First-principles data

At the HISS level, a neutral Co vacancy (site 4 of 4) in Fe8Co7Ni [I4/mmm] (32-atom cell) shows a density of states within about 0.4 eV of the Fermi level of 0.171 states/eV per atom, a spin polarisation near the Fermi level of 22.64 %, a net spin moment of the cell of 78.49 μB and a largest spin moment on one atom of 3.504 μB.

According to optB88-vdW, Cu substituting for Ru in CaNiRuGe2 [I-4m2] (1 in 5) has a density of states within about 0.4 eV of the Fermi level of 0.491 states/eV per atom.

According to MS0, Nb$_{3}$Si$_{5}$C$_{8}$ [P3m1, No. 156] has a density of states within about 0.4 eV of the Fermi level of 0.317 states/eV per atom.

At the r2SCAN+D3(BJ) level, a S$_\text{Se}$ center (site 1 of 4) in 4Ha-tantalum diselenide (1 in every 24 substituted) shows a density of states within about 0.4 eV of the Fermi level of 0.635 states/eV per atom.

According to HSE, an Au$_\text{Ru}$ center in CaRu$_{2}$Zn$_{2}$B [P4/mmm, No. 123] (1 in every 8 substituted) has a density of states within about 0.4 eV of the Fermi level of 0.286 states/eV per atom.

According to GGA-PBEsol, a Fe$_\text{Cr}$ center in Hf$_{2}$TiCrN$_{4}$ [I$\bar{4}$m2, No. 119] (1 in every 4 substituted) has a density of states within about 0.4 eV of the Fermi level of 0.430 states/eV per atom, a spin polarisation near the Fermi level of 5.33 % and a largest spin moment on one atom of 2.847 μB.

At the HSE level, Cu substituting for Ni in RhNiSi2 [P4mm] (1 in 8) shows a density of states within about 0.4 eV of the Fermi level of 0.221 states/eV per atom.

According to GGA-PBEsol, C substituting for N (site 2 of 6) in TaW4MoN6 [P3m1] (1 in 24) has a density of states within about 0.4 eV of the Fermi level of 0.659 states/eV per atom.

According to r2SCAN+rVV10, Au$_{6}$Ag$_{15}$Zn$_{10}$Ni$_{2}$ [C2/m, No. 12] (intermediate pair configuration) has a density of states within about 0.4 eV of the Fermi level of 0.329 states/eV per atom.

At the LDA level, a W$_\text{Mo}$ center (site 1 of 3) in HfMoN$_{2}$ [P312, No. 149] (1 in every 9 substituted) shows a density of states within about 0.4 eV of the Fermi level of 0.327 states/eV per atom.

According to BLYP, Pd$_{3}$Au$_{3}$In$_{2}$ [Pmmm, No. 47] has a density of states within about 0.4 eV of the Fermi level of 0.324 states/eV per atom.

According to GGA-PBEsol, a Mn$_\text{Cu}$ center in Pt$_{2}$CuAl [P4/mmm, No. 123] (with 25% manganese) has a density of states within about 0.4 eV of the Fermi level of 0.266 states/eV per atom, a spin polarisation near the Fermi level of -18.54 %, a net spin moment of the cell of 4.125 μB and a largest spin moment on one atom of 3.591 μB.

According to BEEF-vdW, a V$_\text{Ni}$[0] center (site 4 of 5) in Mn$_{3}$FeNi$_{12}$ [Cmmm, No. 65] (32-atom simulation cell) has a density of states within about 0.4 eV of the Fermi level of 0.960 states/eV per atom, a spin polarisation near the Fermi level of -13.37 %, a net spin moment of the cell of 39.04 μB and a largest spin moment on one atom of 3.422 μB.

According to HSE, a Ru$_\text{Pt}$[0] center (site 2 of 5) in RuPt$_{14}$Pd [P4/mmm, No. 123] (32-atom simulation cell) has a density of states within about 0.4 eV of the Fermi level of 1.107 states/eV per atom.

At the r²SCAN level, FeCoPd$_{2}$Mn$_{2}$Ni$_{2}$ [P2/m, No. 10] shows a density of states within about 0.4 eV of the Fermi level of 0.748 states/eV per atom, a spin polarisation near the Fermi level of -39.65 % and a largest spin moment on one atom of 3.500 μB.

According to r2SCAN+SOC, a Sb$_\text{Si}$ center in La$_{2}$Cr$_{2}$CSi$_{2}$ [I4/mmm, No. 139] (with 10% antimony) has a density of states within about 0.4 eV of the Fermi level of 0.776 states/eV per atom.

According to OFR2, a V$_\text{N}$[0] center (next to 4 Hf and 2 Zr) in Hf$_{2}$ZrNbN$_{4}$ [P4/mmm, No. 123] (32-atom simulation cell) has a density of states within about 0.4 eV of the Fermi level of 0.391 states/eV per atom.

At the MS-PBEl level, a vanadium-for-Ti substitution in Cr$_{2}$TiTa$_{2}$C$_{5}$ [R3m, No. 160] (1 in every 4 substituted) (remark: not the ground state) shows a density of states within about 0.4 eV of the Fermi level of 0.327 states/eV per atom, a spin polarisation near the Fermi level of 24.55 %, a net spin moment of the cell of 18.14 μB and a largest spin moment on one atom of 2.359 μB.

At the HSE level, a Nb$_\text{Fe}$ center in CuAl2-type iron distannide (with 25% niobium) (remark: not the ground state) shows a density of states within about 0.4 eV of the Fermi level of 0.409 states/eV per atom, a spin polarisation near the Fermi level of 12.91 %, a net spin moment of the cell of 6.824 μB and a largest spin moment on one atom of 2.973 μB.

At the rev-vdW-DF2 level, Zr$_{3}$GeSi [C2/m, No. 12] shows a density of states within about 0.4 eV of the Fermi level of 0.721 states/eV per atom.

According to HISS, Ti$_{5}$Si [Cmmm, No. 65] has a density of states within about 0.4 eV of the Fermi level of 0.602 states/eV per atom.

According to GGA-PBEsol, YZr$_{2}$Ni$_{9}$ [P4/mmm, No. 123] (remark: doubtful) has a density of states within about 0.4 eV of the Fermi level of 0.463 states/eV per atom.

At the GGA-PBEsol level, a vanadium-for-Nb substitution in TaNbC [P3m1, No. 156] (with 25% vanadium) shows a density of states within about 0.4 eV of the Fermi level of 0.412 states/eV per atom.

According to GGA-PBEsol, ordered Ta$_{1.5}$Nb$_{2.5}$W$_{3}$ [Amm2, No. 38] (remark: doubtful: it relaxed to a cell whose proportions differ from the given one's by over 8%) has a density of states within about 0.4 eV of the Fermi level of 0.794 states/eV per atom and an energy of mixing from Ta4W3 and Nb4W3 in the I4/mmm structure of 0.442 meV/atom.

At the GGA-PBEsol level, V$_{3}$Al [Pm$\bar{3}$n, No. 223] shows a density of states within about 0.4 eV of the Fermi level of 1.483 states/eV per atom.

At the GGA-PBEsol level, CaCo$_{6}$Sb$_{4}$ [P$\bar{6}$m2, No. 187] shows a density of states within about 0.4 eV of the Fermi level of 0.824 states/eV per atom, a spin polarisation near the Fermi level of -5.94 % and a largest spin moment on one atom of 0.205 μB.

At the rVV10 level, a Sn$_\text{Bi}$ center (site 2 of 2) in CuBi$_{4}$Te$_{7}$ [P$\bar{3}$m1, No. 164] (1 in every 12 substituted) shows a density of states within about 0.4 eV of the Fermi level of 0.539 states/eV per atom.

At the optPBE-vdW level, a Mg$_\text{Sn}$[0] center in Mg$_{3}$Ir$_{2}$RhSn$_{3}$ [P$\bar{6}$2m, No. 189] (27-atom simulation cell) shows a density of states within about 0.4 eV of the Fermi level of 0.482 states/eV per atom.

According to GGA-PBEsol, a Ru$_\text{Hf}$ center in NaCl-type hafnium carbide (1 in every 16 substituted) has a density of states within about 0.4 eV of the Fermi level of 0.297 states/eV per atom.

According to HSE12, a Sn$_\text{Si}$[0] center in Zr$_{5}$Sn$_{3}$Si [P6$_{3}$/mcm, No. 193] (36-atom simulation cell) has a density of states within about 0.4 eV of the Fermi level of 0.401 states/eV per atom.

At the HSE level, a Pb$_\text{Si}$ center in ScAl$_{2}$Si [I$\bar{4}$m2, No. 119] (with 11.1% lead) shows a density of states within about 0.4 eV of the Fermi level of 0.299 states/eV per atom.

According to r²SCAN, Y2Pd4CuGa3 [C222] has a density of states within about 0.4 eV of the Fermi level of 0.490 states/eV per atom.